Computed values

Task: estimate the r2SCAN+U result for CsMnSn3O8 (space group P1).
Answer: formation enthalpy -1.96 eV per atom

Q: What does r2SCAN+rVV10 give for Pt₂RhSe₆ (space group C2/m)?
A: The orbital-resolved DOS at E_F for Pt 5d (eV⁻¹ per Pt atom) is 0.076, the orbital-resolved DOS at E_F for Rh 4d (eV⁻¹ per Rh atom) is 0.25 and the orbital-resolved DOS at E_F for Se 4p (eV⁻¹ per Se atom) is 0.22.